We ran r2SCAN+rVV10 on RbLiHgTe2 (space group I-4m2, #119) and found that its conduction-band effective mass parallel to the ab plane is 0.18 mₑ and its electron effective mass along the c axis is 0.12 mₑ.
When RbTcO2F4 (space group P-421m, #113) is calculated with r2SCAN+rVV10 shifted to the HSE06 gap, the refractive index perpendicular to the c axis at 589 nm is 1.72 and the refractive index along the c axis at 589 nm is 1.70.
When YZnF6 (space group Fm-3m, #225) is calculated with r²SCAN, the mean Bader effective charge Q_B of Y is 2.42 e, the mean Bader effective charge Q_B of Zn is 1.78 e and the mean Bader effective charge Q_B of F is -0.70 e.
When Li2CoF4 (space group C2/m, #12) is calculated with r2SCAN+U, the energy above the hull (EAH) is 20 meV/atom and the mass density is 3.41 g cm⁻³.